Simulation summary

* Ag5Cu4 (I4/mmm, tetragonal), Ni(Cu) defect (8-fold site), 25% Ni-doped: r²SCAN DOS near EF (about ±0.4 eV) 0.395 states/eV per atom
* wurtzite CdSe (P63mc), Zn substituting for Cd, 1 in 18: r²SCAN unit-cell edge length a 4.320 Å, lattice parameter c 7.051 Å, mean distance between the dopant and its 4 nearest neighbours 2.484 Å, lattice volume change on a per-atom basis -1.292 %
* K2Li2TiS4 (P1, triclinic): LDA (remark: doubtful) hole effective mass (harmonic mean over directions) 2.332 m₀
* BaCrS2 (P4/nmm), La substituting for Ba, 1 in 8: r²SCAN (remark: doubtful) net spin magnetisation per cell 0.132 Bohr magnetons, largest atomic spin magnetic moment 3.527 Bohr magnetons